- KTbGeS<sub>4</sub> (#4): DFT-r2SCAN E<sub>f</sub> -1.47 eV atom⁻¹